Calculated properties

β-Ga2O3 (C2/m), Be on Ga's site next to Li on Ga's site, charge -2, spin 1/2, on the Ga site with 4 O at a mean 1.84 Å and the Ga site with 6 O at a mean 2.00 Å, about C1 symmetry, nucleus: Li with 6 O at 1.97 to 2.29 Å, part of the defect, 2.26 Å from the atom with the most spin | HSE06 | A(⁷Li) principal value (smallest in magnitude) 2.74 MHz | ⁷Li A-tensor eigenvalue with the second-largest absolute value -2.98 MHz | A(⁷Li) principal value (largest in magnitude) -3.31 MHz